Computed values

compound  space group  theory  theoretical band gap [eV]
orthorhombic LaNi4Ga  Cmmm  HSE12s+SOC  0.00
rhombohedral ScZn3InO6  R3m  HSE06  2.60